| Formula | Space group | Case | Method | Remark | Result |
|---|---|---|---|---|---|
| reaction Mo((CH3)3CN)2(N(CH3)2)(NH2)* → Mo((CH3)3CN)2(N(CH3)2)* + NH2* on Mo/N-terminated β-Mo2N(001) | - | - | rev-vdW-DF2 | the program warned about an electronic state | Mo–N distance in the transition state, breaking bond 3.10 angstrom; imaginary frequency of the transition state (magnitude, rigid slab) 206 1/cm; net Bader charge of the adsorbate at the transition state -1.44 e; E_ZPE(TS) − E_ZPE(IS) -0.04 eV |
| a-SiO2 functionalized with OH at 4.1 groups/nm² | - | surface O atom (bonded to N of the adsorbate; 0.3 Å above the adsorbate-free surface's top heavy atom) beside reacted NF3 (split into FNO (with O from the slab, with no bond to the surface) and 2 × F (on Si)), surface coverage 0.69 nm⁻² | r²SCAN+rVV10 | one small patch, and a learned potential made the glass; the surface is metastable, as it has a lower form; other products may be lower | surface–adsorbate O–N bond length 1.11 angstrom |
| wurtzite AlN with Ga on 16.7% of the cation sites and Lu on 16.7% of the cation sites | - | stress-free, one quasi-random Al32Ga8Lu8N48 cell, single domain | r²SCAN+rVV10 | this method missed its lab check | piezoelectric modulus d33 8.6 pm/V; piezoelectric modulus d31 -3.5 pm/V; piezoelectric modulus d15 -3.3 pm/V; d33,f piezo coefficient of a clamped thin film (c-axis direction) 5.72 pm/V |
| amorphous oxide with a metal composition of In:Ga:Zn = 3:1:2 | - | Ga atom (bonded to 4 O; 3.27 Å from the defect) at an O vacancy holding two H (charge 0; as two H on metals; the missing O was bonded to 2 In and 1 Ga; nearest metals Ga at 1.8 Å, In at 2.1 Å, In at 2.4 Å, Ga at 3.4 Å and Zn at 3.5 Å) | HSE06 on r²SCAN geometries | such values missed their lab check; a learned potential made the glass | nuclear quadrupole coupling constant C_Q of ⁷¹Ga -18.2 MHz |
| zinc-blende GaAs | F-43m, #216 | Ga-vacancy-assisted migration of Ga-site Ge, path: the lowest for long-range travel, charge -2 | GGA-PBEsol | the same calculation in r2SCAN missed its lab check | volume of migration, defined as +∂E_m/∂p 1.7 Å3; dE_m/dε for in-plane biaxial strain, (001) plane (ε > 0 in tension, min. over orientations) -60 meV/%; dE_m/dε for in-plane biaxial strain, (001) plane (ε > 0 in tension, max. over orientations) 95 meV/%; (∂E_m/∂ε)_min over orientations, uniaxial stress along [110], tension positive -62 meV/%; largest (most positive) strain coefficient of the migration energy among orientations, under uniaxial tension along [110] 102 meV/% |
| Si vacancy near the SiO2/Si(110) interface | - | 4.7 Å into Si from interface 1, 4-fold Si-coordinated site | HSE | one site in one model; this method missed its lab check | defect level (-1/-2) above E_V of a-SiO2 4.57 eV; trap level (-1/-2) below E_C of a-SiO2 2.90 eV |
| corundum (Al2O3) | - | C_O, charge +2, atom: O with 1 C at 1.60 Å and 3 Al at 1.91 to 1.98 Å, 1.6 Å from the defect | PBEsol ΔSCF on r²SCAN geometries | such values missed their lab check | O 1s XPS chemical shift relative to the defect-free host 2.18 eV |
| a single Pd adatom on one layer of pseudomorphic Pd on W(110) | - | - | r²SCAN+rVV10 | the added element's arrangement is assumed | minimum adatom–Pd distance at the TS of the lowest-barrier hop 2.55 angstrom; height above the topmost atom of the clean surface at the saddle point of the lowest-barrier hop 2.09 angstrom; Bader charge at the saddle point for the most favorable hop -0.16 e; unsigned Hirshfeld spin moment of the adatom in the transition state for the easiest hop 0.00 Bohr magnetons |
| amorphous InZnO_x (In/Zn = 1/3) | - | Zn atom (bonded to 4 O; 3.66 Å from the defect) at an O vacancy holding two H (charge +2; as one H on metal and a hydroxyl; the missing O was bonded to 1 In and 3 Zn; nearest metals Zn at 1.9 Å, Zn at 1.9 Å, In at 2.4 Å, Zn at 2.5 Å and Zn at 3.0 Å) | r²SCAN | such values missed their lab check; a learned potential made the glass | zinc-67 quadrupolar coupling C_Q 20.1 MHz; η_Q 0.67 |
| Cl on O's site in amorphous In-Ga oxide (In:Ga = 1:1) | - | at an O site originally bonded to Ga at 1.84 Å, Ga at 1.86 Å, In at 2.08 Å | HSE06 (relaxed in HSE06) | a learned potential made the glass; not checked against measurements; one site in one model; the ion has left its site, so it's more like an interstitial near a neutral vacancy; includes a lasting rearrangement of the glass | (+/-) thermodynamic transition level below the conduction band edge -1.04 eV |
| SiCl(CH3)3(a) → SiCl(CH3)2(a) + CH3(a) on the iridium (111) surface | - | - | optB88-vdW//rev-vdW-DF2 | the same calculation in rev-vdW-DF2 missed its lab check; a lower path, on which other bonds change too, may exist | activation energy from the adsorbed reactant 1.42 eV; energy of the activated complex relative to the reactant in the gas phase 0.71 eV |
| gaseous SnMe3(SMe) | - | name: (methanethiolato)trimethyltin | ωB97X-D3(BJ) | - | Sn partial atomic charge (Hirshfeld) 0.49 e; Hirshfeld group charge of each methyl ligand -0.11 e; Hirshfeld charge on the methanethiolato ligand -0.17 e |
| Ru_1 on monolayer MoS2 | - | - | rev-vdW-DF2 | the same calculation in r2SCAN+rVV10 missed its lab check on barriers | lowest-barrier direction's hop activation energy 0.946 eV |
| gas-phase reaction WCl5 + cyclo[NHSiH2NHSiH2] → W(cyclo[NSiH2NHSiH2])Cl4 + HCl | - | second reactant: a molecular model of a silazane ring of two Si; surface modeled: silicon nitride | r²SCAN-D4//ωB97X-D3(BJ) | not checked against measurements; a structure keeps a stray imaginary mode; strong spin-orbit coupling is left out | Δ_rH(298 K) -37.9 kJ mol⁻¹ |
| wurtzite AlN | P63mc, #186 | K_Al | HSE | this charge state isn't settled | nearest-neighbour distance d_NN of K (neighbour: N), charge -2 2.35 angstrom; displacement of K from the lattice site in charge state -2 0.13 angstrom |
| V_O defect in the interface region of a-HfO2 on a-In2O3 | - | 0.3 Å into the amorphous In2O3 from interface 2, total charge +1, reaction: H in the O vacancy → the vacancy + H on a nearby anion | r²SCAN + harmonic transition-state theory | one path at one site in one model; the products have a lower arrangement; only H's modes are counted; no tunnelling; not checked against measurements | k_H/k_D for the reverse reaction at 125 °C 5.1; k_H/k_D for the reverse reaction at 400 °C 2.6 |